crystal  system  theory  remark  result
ferroelectric orthorhombic HfO2  Y(Hf)-La(Hf), charge -1, spin 1/2, about C1 symmetry, nucleus: Hf with 7 O at 2.04 to 2.23 Å, 3.02 Å from the atom with the most spin  DD-PBE0 on HSE06 geometries  this charge is never the stable one; the electron may be partly the host's own  net unpaired spin inside the atomic Voronoi polyhedron -0.005 electrons
4H-SiC  Au(Si) center, 4H polytype, charge -2, spin 1/2, on the hexagonal site of Si, about Cs symmetry, nucleus: Si with 4 C at 1.82 to 1.90 Å, 3.1 Å from the atom with the most spin, mean of 4 alike  DFT-HSE06  -  net unpaired spin inside the atomic Voronoi polyhedron 0.002 electrons; s-projected spin magnetization within the atom's PAW sphere -0.001 electrons; p contribution to the site's PAW-sphere spin magnetisation -0.003 electrons; d-projected spin magnetization within the atom's PAW sphere 0.004 electrons